With PET-MAD-S 1.6+D3(BJ) (machine-learned potential), we obtain for tin magnesium oxide (Sn3MgO4) (Amm2) (+0.8% biaxial strain in the (001) plane) an energy relative to the unstrained cell of 1.274 meV/atom and a mean in-plane stress, positive in tension of 1.444 GPa. With PBE+D4, we obtain for La2 S1 Se2 (P-6m2) (-0.5% biaxial strain in the (10-10) plane) an energy relative to the unstrained cell of 0.364 meV/atom and a mean in-plane stress, positive in tension of -0.342 GPa. With PET-OMat-S (machine-learned potential), we obtain for Al2 Bi2 Ga3 Sb3 (R3m) (-2% biaxial strain in the (0001) plane) an energy relative to the unstrained cell of 7.581 meV/atom and a mean in-plane stress, positive in tension of -2.013 GPa. Calculations on Ge1 S6 Si1 Sn1 (Cc) (-3% biaxial strain in the (001) plane) with GGA-PBE yield an energy relative to the unstrained cell of 5.323 meV/atom and a mean in-plane stress, positive in tension of -1.047 GPa. With GGA-PBE, we obtain for a sheet of PdTiMoSe6 (-2.4% biaxial strain in its plane) an energy relative to the unstrained cell of 11.62 meV/atom and a mean in-plane stress, positive in tension of -2.280 N/m. Calculations on Mg2ZnO3 (P-3m1) (-1% uniaxial strain along [0001]) with PET-OMat-S (machine-learned potential) yield an energy relative to the unstrained cell of 0.884 meV/atom and a uniaxial stress, positive in tension of -2.837 GPa. Calculations on FeCo2Ni (Cmmm) (-1.5% biaxial strain in the (001) plane) with MACE-MPA-0 (machine-learned potential) yield an energy relative to the unstrained cell of 5.271 meV/atom and a mean in-plane stress, positive in tension of -5.166 GPa. With GGA-PBEsol, we obtain for rhombohedral yttrium oxyfluoride (R-3m) (+2.4% biaxial strain in the (0001) plane, other dimensions held) (remark: doubtful) an energy relative to the unstrained cell of 11.61 meV/atom. With GGA-PBE, we obtain for intermetallic Ti12In2TlSn (P-6m2) (+1.5% uniaxial strain along [0001]) (remark: doubtful: it includes the strain energy of another functional's geometry) an energy relative to the unstrained cell of -1.983 meV/atom. With CHGNet 0.3.0+D3(BJ) (machine-learned potential), we obtain for BaSrHf2O6 (P4/mmm) (-0.5% uniaxial strain along [001]) an energy relative to the unstrained cell of 0.291 meV/atom and a uniaxial stress, positive in tension of -1.302 GPa. Calculations on zinc-blende indium phosphide (F-43m) (-0.5% biaxial strain in the (001) plane) with GFN1-xTB (tight binding) yield an energy relative to the unstrained cell of 0.316 meV/atom and a mean in-plane stress, positive in tension of -0.394 GPa. With MACE-MPA-0 (machine-learned potential), we obtain for a 2D form of ordered In0.5Ga0.5Se (+4% biaxial strain in its plane) an energy relative to the unstrained cell of 23.67 meV/atom and a mean in-plane stress, positive in tension of 2.506 N/m. With PET-MAD-S 1.6 (machine-learned potential), we obtain for ordered Zr0.5Ti0.5Si (Pmn21) (-2% uniaxial strain along [001]) an energy relative to the unstrained cell of 5.427 meV/atom and a uniaxial stress, positive in tension of -5.349 GPa. With GFN1-xTB (tight binding), we obtain for rock-salt silver iodide (+1.6% biaxial strain in the (001) plane, other dimensions held) an energy relative to the unstrained cell of 6.040 meV/atom and a mean in-plane stress, positive in tension of 2.003 GPa. With rev-vdW-DF2, we obtain for Ge2 Sc2 Te5 (P-3m1) (+1.5% biaxial strain in the (0001) plane) an energy relative to the unstrained cell of 3.160 meV/atom and a mean in-plane stress, positive in tension of 1.175 GPa. Calculations on ordered Cd0.75Zn0.25Te0.5Se0.5 (Cmm2) (+1.5% uniaxial strain along [010], other dimensions held) with DFT-LDA (remark: doubtful) yield an energy relative to the unstrained cell of 1.443 meV/atom. Calculations on WMoSe2Te2 (P3m1) (+0.75% biaxial strain in the (0001) plane) with PET-MAD-S 1.6+D3(BJ) (machine-learned potential) yield an energy relative to the unstrained cell of 1.331 meV/atom and a mean in-plane stress, positive in tension of 1.230 GPa. With PET-MAD-S 1.6 (machine-learned potential), we obtain for Sc2InAlN4 (R3m) (+1% biaxial strain in the (0001) plane) an energy relative to the unstrained cell of 3.367 meV/atom and a mean in-plane stress, positive in tension of 4.917 GPa. With GGA-PBEsol, we obtain for yttrium scandium nitride (YScN2) (P4/mmm) (+2% uniaxial strain along [110]) an energy relative to the unstrained cell of 4.833 meV/atom and a uniaxial stress, positive in tension of 5.951 GPa. With MACE-MPA-0 (machine-learned potential), we obtain for AgMn4O8 (R-3m) (+1.6% uniaxial strain along [11-20]) an energy relative to the unstrained cell of -3.721 meV/atom and a uniaxial stress, positive in tension of 1.155 GPa. With Tersoff (force field), we obtain for C2 Si1 (P3m1) (-3.6% biaxial strain in the (0001) plane) an energy relative to the unstrained cell of 556.1 meV/atom and a mean in-plane stress, positive in tension of -150.8 GPa. With SevenNet-0 (machine-learned potential), we obtain for ordered W0.2Mo0.8As0.6P0.4 (Cm) (+2% biaxial strain in the (010) plane) an energy relative to the unstrained cell of 6.542 meV/atom and a mean in-plane stress, positive in tension of 3.398 GPa. Calculations on S1 Te1 W1 (P-6m2) (+1% uniaxial strain along [1-100]) with PET-OMat-S+D3(BJ) (machine-learned potential) yield an energy relative to the unstrained cell of 1.161 meV/atom and a uniaxial stress, positive in tension of 1.724 GPa. Calculations on intermetallic Ti6InPb (P-6m2) (-1% biaxial strain in the (11-20) plane) with PET-OMAD-S (machine-learned potential) yield an energy relative to the unstrained cell of -0.223 meV/atom and a mean in-plane stress, positive in tension of -0.292 GPa.